Simulation summary

Calculations on RbHI2 in I4/mcm (on the lattice of CsHI2) with EV93 yield a mean electronic relative permittivity of 2.929, a long-wavelength refractive index (mean over directions) of 1.712 and a birefringence (extraordinary less ordinary index) of -0.240.
Calculations on CaMg<sub>2</sub>Y<sub>3</sub>Te<sub>3</sub>Se<sub>3</sub> in #8 with PBEsol yield a formation energy of -1.40 eV/atom.